Within vdW-DF-cx, Sc2InAl2N5 (scandium indium aluminum nitride) [R3m] (R3m order with 25% unlike pairs) (remark: doubtful: it includes the strain energy of another functional's geometry) is found to have an energy measured from that of the R-3m ordering with an unlike-pair fraction of 0% of -18.45 meV atom⁻¹.